Calculated properties

α-quartz SiO2, zirconium at the silicon position adjacent to interstitial lithium (Zr_Si–Li_i) / r2SCAN / E_bind for Zr_Si^{0} + Li_i^{1+} ⇌ (Zr_Si–Li_i)^{1+} (isolated defects minus complex): 0.15 eV / E_bind for Zr_Si^{0} + Li_i^{0} ⇌ (Zr_Si–Li_i)^{0} (isolated defects minus complex): 1.35 eV
GaAs, zinc at the gallium position adjacent to zinc at the gallium position (Zn_Ga–Zn_Ga) / HSE06 / E_bind for Zn_Ga^{1-} + Zn_Ga^{1-} + h⁺ ⇌ (Zn_Ga–Zn_Ga)^{1-} (isolated defects minus complex): -0.05 eV / E_bind for Zn_Ga^{1-} + Zn_Ga^{1-} ⇌ (Zn_Ga–Zn_Ga)^{2-} (isolated defects minus complex): -0.30 eV
monoclinic ZrO2 (#14), titanium at the zirconium position adjacent to the oxygen vacancy (Ti_Zr–V_O) / PBE0 / E_bind for Ti_Zr^{1+} + V_O^{2+} ⇌ (Ti_Zr–V_O)^{3+} (isolated defects minus complex): 0.35 eV / E_bind for Ti_Zr^{0} + V_O^{2+} ⇌ (Ti_Zr–V_O)^{2+} (isolated defects minus complex): 0.51 eV / E_bind for Ti_Zr^{0} + V_O^{1+} ⇌ (Ti_Zr–V_O)^{1+} (isolated defects minus complex): 1.00 eV / E_bind for Ti_Zr^{1-} + V_O^{1+} ⇌ (Ti_Zr–V_O)^{0} (isolated defects minus complex): 0.53 eV / E_bind for Ti_Zr^{1-} + V_O^{0} ⇌ (Ti_Zr–V_O)^{1-} (isolated defects minus complex): 0.14 eV
Ge, arsenic at a substitutional site adjacent to bismuth at a substitutional site (As_Ge–Bi_Ge) / HSE06 / E_bind for As_Ge^{1+} + Bi_Ge^{1+} ⇌ (As_Ge–Bi_Ge)^{2+} (isolated defects minus complex): -0.34 eV / E_bind for As_Ge^{1+} + Bi_Ge^{1+} + 2 e⁻ ⇌ (As_Ge–Bi_Ge)^{0} (isolated defects minus complex): 0.52 eV
Si, antimony at a substitutional site adjacent to interstitial oxygen (Sb_Si–O_i) / HSE06 / E_bind for EF at the VBM (isolated defects minus complex): -0.03 eV / E_bind for EF at midgap (isolated defects minus complex): -0.03 eV / E_bind for EF at the CBM (isolated defects minus complex): -0.03 eV / E_bind for neutral defects (isolated defects minus complex): -0.03 eV
ferroelectric orthorhombic HfO2, fluorine at the oxygen position adjacent to an oxygen self-interstitial (F_O–O_i) / HSE06 (remark: F_O–O_i(-1) has rearranged away from the named sites) / E_bind for F_O^{1+} + O_i^{2-} ⇌ (F_O–O_i)^{1-} (isolated defects minus complex): 1.08 eV
bixbyite In2O3 (Ia-3), N on O's site next to Zn on In's site / PBE0 / E_bind for N_O^{4+} + Zn_In^{0} ⇌ (N_O–Zn_In)^{4+} (isolated defects minus complex): 2.73 eV / E_bind for N_O^{4+} + Zn_In^{1-} ⇌ (N_O–Zn_In)^{3+} (isolated defects minus complex): 2.64 eV / E_bind for N_O^{3+} + Zn_In^{1-} ⇌ (N_O–Zn_In)^{2+} (isolated defects minus complex): 2.50 eV / E_bind for N_O^{2+} + Zn_In^{1-} ⇌ (N_O–Zn_In)^{1+} (isolated defects minus complex): 1.76 eV / E_bind for N_O^{0} + Zn_In^{1-} ⇌ (N_O–Zn_In)^{1-} (isolated defects minus complex): 0.29 eV
zinc-blende SiGe, germanium vacancy adjacent to interstitial oxygen (V_Ge–O_i), long-range-ordered alloy / HSE06 (remark: the host may rearrange around v_Ge–O_i(-1); v_Ge–O_i can rearrange into a lower defect; v_Ge(-1) can rearrange into a lower defect) / E_bind for V_Ge^{1-} + O_i^{0} ⇌ (V_Ge–O_i)^{1-} (isolated defects minus complex): 2.48 eV